Simulation summary

CoN₂H₆Cl₂ [C2/m] by r2SCAN+U+rVV10 → energy above the ground-state hull 0.0 meV per atom, volumetric mass density 2.33 g/cc; vs experiment: CoN2H6Cl2 (α): density 2.097 g/cm³
Sn₂Te₃ [Pnma] by r2SCAN+rVV10 → conduction-band effective mass 0.61 m₀
BiGaPd₂Ti₂ [I4̄2d] by DFT (r2SCAN) → calculated VBM–CBM gap 0.52 eV
Bi₂Ba₃O [Pbam] by hybrid DFT (HSE06) → calculated VBM–CBM gap 0.62 eV
LaCs₃Cl₆ [C2/c] by r2SCAN+rVV10 → formation energy -2.57 eV atom⁻¹
Ba₂Sb₂Te [I4/mmm] by r2SCAN+rVV10 → lightness (L*) 63, redness (a*) 19, b* coordinate in CIELAB colour space 12, chroma in the CIE L*a*b* colour space 23
FeCo [Fd-3m] by DFT (r2SCAN) → interband contribution to ε_2 at 3 eV 14, interband contribution to ε_2 at 5 eV 5.6
Zn₇Au₅ [C2/m] by DFT (r2SCAN) → avg. Bader vol. (Au) 21.5 Å3, avg. Bader vol. (Zn) 13.0 Å3
NiZr₄Ge [P4/mcc] by DFT (r2SCAN) → average Bader charge of Zr 0.79 e, average Bader charge of Ni -1.63 e, average Bader charge of Ge -1.55 e
Sc5AgIn4 [P4/mmm] by DFT (r2SCAN) → distance between the nearest scandium and silver atoms 2.94 Å, distance between the nearest scandium and indium atoms 3.10 Å
Cm₄Se₇S [P1] by DFT (r2SCAN) → abs(m_s) on Cm (SOC) 6.60 μB
Ir₂RhY₄ [R3̄m] by DFT (r2SCAN) → reflectance (λ = 450 nm) 44 %, reflectance (λ = 550 nm) 52 %, reflectance (λ = 633 nm) 56 %, reflectance (λ = 650 nm) 56 %
Zn₂Ag₄Y₃ [Amm2] by DFT (r2SCAN) → Y 4d orbital occupancy per atom 2.3, occupied Y 4d band centre relative to E_F -2.01 eV, Ag 4d orbital occupancy per atom 9.8, occupied Ag 4d band centre relative to E_F -5.36 eV, Zn 3d orbital occupancy per atom 10, occupied Zn 3d band centre relative to E_F -7.26 eV
Sn₂Ir₂Ba [P4/nmm] by DFT (r2SCAN) → Ba 5p orbital occupancy per atom 6.0, occupied Ba 5p band centre relative to E_F -13.25 eV, Ir 5d orbital occupancy per atom 8.3, occupied Ir 5d band centre relative to E_F -2.44 eV, Sn 5s orbital occupancy per atom 1.5, occupied Sn 5s band centre relative to E_F -7.82 eV
EuNaS₂ [R3̄m] by DFT (r2SCAN) → reflectance (λ = 450 nm) 13 %, reflectance (λ = 550 nm) 10 %, reflectance (λ = 633 nm) 14 %, reflectance (λ = 650 nm) 15 %
MnCaGe₃ [P6₃/mmc] by DFT (r2SCAN) → V/N 18.6 Å^3/atom
Al₃Pd₄Y₂ [Cmce] by DFT (r2SCAN) → main component V_zz of the EFG tensor at Y 3.32 ×10²¹ V/m², electric field gradient asymmetry η at the yttrium nucleus 0.06
Sn₃TaTi₁₂ [Pmmm] by DFT (r2SCAN) → PDOS(E_F) of titanium 3d orbitals per eV per atom of Ti 1.08, PDOS(E_F) of tantalum 5d orbitals per eV per atom of Ta 0.60, PDOS(E_F) of tin 5s orbitals per eV per atom of Sn 0.016, PDOS(E_F) of tin 5p orbitals per eV per atom of Sn 0.17
TaBaAsO₆ [P312] by DFT (r2SCAN) → valence-band separation E_v1 − E_v2 0.19 eV
PtCs₂C₂ [P3̄m1] by DFT (r2SCAN) → avg. Bader vol. (Cs) 39.0 Å3, avg. Bader vol. (Pt) 34.2 Å3, avg. Bader vol. (C) 16.2 Å3
TiCsSe₃ [P1̄] by r2SCAN+rVV10 → hole effective mass along a direction 15° from [101] 0.59 m₀, hole effective mass at 10° from the b axis 1.6 m₀, hole effective mass along a direction 20° from [111̄] 6.8 m₀
PbBaCl₄ [P4/mmm] by r2SCAN with spin–orbit coupling → valence-band spin splitting Δ_v 0.00 meV, valence-band spin-splitting constant 0.00 eV Å, conduction-electron spin splitting 0.00 meV, conduction-band spin-splitting coefficient α 0.00 eV Å
Au₂AgF₈ [P2₁/c] by DFT (r2SCAN) → average Bader charge of Ag 1.31 e, average Bader charge of Au 1.59 e, average Bader charge of F -0.56 e
Sn₂SbSe₃ [Immm] by r2SCAN+rVV10 → distance between the nearest antimony and selenium atoms 2.92 Å, distance between the nearest tin and selenium atoms 2.96 Å
ordered Ba₀.₂₅Ca₀.₇₅Mg₂ [R3m] by DFT (r2SCAN) → Ba 5p orbital occupancy per atom 6.0, occupied Ba 5p band centre relative to E_F -13.90 eV
MoSBr [F4̄3m] by DFT (r2SCAN) → conduction-band effective mass 0.77 m₀
double perovskite ReDyBa₂O₆ by DFT (r2SCAN) → modulus of elasticity in shear 70.2 GPa, elastic modulus 183 GPa, Poisson's ratio 0.31, volumetric mass density 8.12 g/cc, bulk modulus −V(∂P/∂V) 157 GPa, universal anisotropy index A^U 0.10
HfZr3Pt2 [P4mm] by DFT (r2SCAN) → Hf 5d orbital occupancy per atom 3.0, occupied Hf 5d band centre relative to E_F -2.17 eV, Zr 4d orbital occupancy per atom 3.0, occupied Zr 4d band centre relative to E_F -1.99 eV, Pt 5d orbital occupancy per atom 8.9, occupied Pt 5d band centre relative to E_F -4.05 eV
GaSr₃P₃ [Cmce] by r2SCAN+rVV10 shifted to the HSE06 gap → a-axis refractive index at 589 nm 3.43, n (E ∥ b, λ = 589 nm) 3.15, RI at 589 nm (along c) 3.23
SnIrCa [Pnma] by DFT (r2SCAN) → modulus of elasticity in shear 32.4 GPa, elastic modulus 87.5 GPa, Poisson's ratio 0.35, volumetric mass density 8.94 g/cc, bulk modulus −V(∂P/∂V) 96.2 GPa, universal anisotropy index A^U 0.37
CoNb2(P2O7)3 [P21/c] by r2SCAN+U → saturation magnetic polarisation J_s 0.088 T
V₆Li₂O₁₅ [C2/m] by hybrid DFT (HSE06) → calculated band gap in one spin channel 3.71 eV